First-principles data

Formula & Symmetry & Case & measured & Method & Remark & Surface formation energy [J/m^2] \\
\hline
RbAlO$_2$ (rubidium aluminate) & I$\bar{4}$2d, no. 122 & (100) facet & - & r2SCAN & - & 1.23 \\
NaCl-type hafnium carbide(100) & - & - & HfC (phase not stated): mean surface energy = 2.13 J/m² (1723 K, multiphase equilibrium) & r2SCAN+rVV10 & - & 2.15 \\
Zr2NiGe2 & C2/m & (10-1) surface, no spin & - & r2SCAN & - & 1.92 \\
Ag2CdSiTe3Se & Cm & (221) surface & - & r2SCAN+rVV10 & - & 0.40 \\
Y$_{15}$MoAu$_{16}$(311) & Fm$\bar{3}$m, no. 225 & - & - & r2SCAN & - & 1.20 \\
Au$_2$Ga$_2$Sn(20$\bar{2}$1) & P6$_3$/mmc, no. 194 & - & - & r2SCAN & - & 0.77 \\
SmBi3O4Cl4 & Pmm2 & (001) surface & - & r2SCAN & - & 0.10 \\
SiSe$_2$ (silicon diselenide) & P$\bar{3}$m1, no. 164 & (0001) facet & - & r2SCAN+rVV10 & - & 0.15 \\
TbMgGa$_3$(110) & I$\bar{4}$m2, no. 119 & - & - & r2SCAN & - & 0.85 \\
Mg$_2$Cd$_3$Se$_5$(101) & I$\bar{4}$m2, no. 119 & - & - & r2SCAN & - & 0.51 \\
Ti6ON2 & Pnnm & (012) surface & - & r2SCAN & - & 2.68 \\
Mn$_6$ZnGaN$_2$(100) & Fm$\bar{3}$m, no. 225 & - & - & r2SCAN & - & 1.30 \\
double perovskite calcium orthotellurate(100) & - & - & - & r2SCAN & perhaps lowered by a distortion & 1.34 \\
Pd$_{12}$PtCu$_6$(21$\bar{3}$1) & R$\bar{3}$, no. 148 & - & - & r2SCAN & - & 1.68 \\
Y7Pd8AuBi8 & F-43m & (210) surface & - & r2SCAN & perhaps lowered by a distortion & 1.01 \\
Ti$_2$N (dititanium nitride) & P$\bar{3}$1m, no. 162 & (11$\bar{2}$2) facet & - & r2SCAN & - & 2.31 \\
Fe3 Si2 Tm1(21-30) surface & P6/mmm, no. 191 & - & - & r2SCAN & - & 2.27 \\
Li4Ag4In & P-3m1 & (10-10) surface & - & r2SCAN & - & 0.80 \\
YMgGa(11$\bar{2}$0) & P$\bar{6}$2m, no. 189 & - & - & r2SCAN+rVV10 & - & 1.39 \\
Sn3Se & Pmm2 & (111) surface & - & RPBE & - & 0.21 \\
BeZnGe$_2$As$_4$(102) & I$\bar{4}$, no. 82 & - & - & r2SCAN & - & 0.84 \\
TiV$_2$O$_4$(311) & Fd$\bar{3}$m, no. 227 & - & - & r2SCAN+U & - & 1.62 \\
Ca$_3$Al$_2$O$_6$ (tricalcium aluminate) & R$\bar{3}$m, no. 166 & (11$\bar{2}$0) facet & - & r2SCAN & perhaps lowered by a distortion & 1.30 \\
ordered inverse spinel magnesium orthotitanate(110) & - & - & - & r2SCAN & - & 1.24 \\
Zn16Si16CSb31 & C2 & (40-1) surface & - & r2SCAN & - & 0.67 \\
Mo$_2$Fe$_3$Si(20$\bar{2}$1) & P6$_3$/mmc, no. 194 & - & - & r2SCAN & - & 2.83 \\
TmPdGa$_5$(102) & P4/mmm, no. 123 & - & - & r2SCAN & - & 0.98 \\
BiSc$_2$O$_2$(103) & I4/mmm, no. 139 & - & - & PBEsol & - & 0.82 \\
MgZn$_4$S$_5$(120) & I$\bar{4}$, no. 82 & - & - & r2SCAN & - & 0.57 \\
(CS$_2$)(S$_{12}$) & R$\bar{3}$m, no. 166 & (10$\bar{1}$4) facet & - & r2SCAN+rVV10 & - & 0.13 \\
Ge4TeSe3 & Pmn21 & (100) surface & - & r2SCAN+rVV10 & - & 0.30 \\
Mn$_{10}$Sn$_3$Ge$_3$(0001) & P$\bar{6}$2m, no. 189 & - & - & r2SCAN & - & 0.79 \\